{"formula": "Nb4GaGe", "sg": "P4/mcc", "xc": "DFT-r2SCAN", "germanium 4s occupation number per atom": 1.2, "EF-referenced center of mass of the occupied Ge 4s partial DOS [eV]": -9.84, "germanium 4p occupation number per atom": 2.8, "EF-referenced center of mass of the occupied Ge 4p partial DOS [eV]": -3.94}